First-principles data

At the r2SCAN level, Ca3Pd7Ag2 (R-3m, #166) shows a cell volume per atom of 18.8 Å³/atom. According to r2SCAN, Li6Ac2O5(O2) (P-1, #2) has a cell volume per atom of 11.8 Å³/atom. According to r2SCAN+rVV10, Cs2RbPdO2 (Pnnm, #58) has a cell volume per atom of 26.6 Å³/atom. According to r2SCAN, K4V2O3(SO4)4 (P-1, #2) has a cell volume per atom of 15.2 Å³/atom. At the r2SCAN level, Ti2TaGe2 (P4/mbm, #127) shows a cell volume per atom of 16.0 Å³/atom. At the r2SCAN level, LaYPd4Ga2 (Pmc21) shows a cell volume per atom of 19.0 Å³/atom. At the r2SCAN level, Sc3Mg2Pd (Cmmm) shows a cell volume per atom of 21.4 Å³/atom. According to r2SCAN, NiPtSi (P4/nmm) has a cell volume per atom of 12.6 Å³/atom. At the r2SCAN level, Sc2MgAg3 (P4/mmm, #123) shows a cell volume per atom of 19.4 Å³/atom. At the r2SCAN level, Rb2LiCuH4 (Fddd) shows a cell volume per atom of 17.6 Å³/atom. At the r2SCAN level, HfZr2Fe (C2/m) shows a cell volume per atom of 19.9 Å³/atom. According to r2SCAN, Sr2PdCu3As4 (P-4m2, #115) has a cell volume per atom of 18.9 Å³/atom. According to r2SCAN+U, CaCu3O4 (Cmmm, #65) has a cell volume per atom of 12.0 Å³/atom. According to r2SCAN, V6Mo5As (Immm) has a cell volume per atom of 14.2 Å³/atom. According to r2SCAN, La2Rh4PdAs3 (P-4m2, #115) has a cell volume per atom of 18.6 Å³/atom. According to r2SCAN, BaSrMgWO6 (F-43m, #216) has a cell volume per atom of 12.9 Å³/atom. At the r2SCAN level, K6TeO6 (R-3, #148) shows a cell volume per atom of 17.8 Å³/atom. At the r2SCAN level, Ti2GaAl (P4/mmm, #123) shows a cell volume per atom of 15.8 Å³/atom. At the r2SCAN level, BaSrPd (Imma, #74) shows a cell volume per atom of 42.7 Å³/atom. According to r2SCAN, Mg2IrAl3 (R-3m, #166) has a cell volume per atom of 16.6 Å³/atom. At the r2SCAN level, RbBa(CO3)F (P-6m2) shows a cell volume per atom of 19.1 Å³/atom. According to r2SCAN, Ca2Ru2CAs2 (C2/m, #12) has a cell volume per atom of 18.3 Å³/atom. According to r2SCAN, La2PdZrS5 (Cmc21, #36) has a cell volume per atom of 21.6 Å³/atom. At the r2SCAN+U level, CsCrTiF6 (C2, #5) shows a cell volume per atom of 16.8 Å³/atom.